First-principles data

K₂OsO₂BrCl₃ (#42) by LDA (remark: doubtful: the cell and its end members may not have kept one structure) => energy of mixing from K2OsO2Cl4 and K2OsO2Br4 in the I4/mmm structure 2.295 meV/atom